- Ba2Ir2Ga2B (C2/m): DFT (r2SCAN) formation energy -0.61 eV/atom
- SrCrSeO6 (C2): hybrid DFT (HSE06) computed band gap 2.88 eV
- orthorhombic AgZnAl (No. 44): DFT (r2SCAN) unscreened plasma energy of free electrons 7.77 eV, least unscreened plasma energy over polarisations 5.19 eV, lowest plasmon 12.47 eV, plasmonic quality −ε1/ε2 at 633 nm 1.0, sunlight absorbed by an opaque piece 22 %, daylight through a 10 nm film 19 %
- Nb4SiB (P4/mcc): DFT (r2SCAN) mean Bader basin volume (Nb) 15.4 Å³, mean Bader basin volume (Si) 16.7 Å³, mean Bader basin volume (B) 11.6 Å³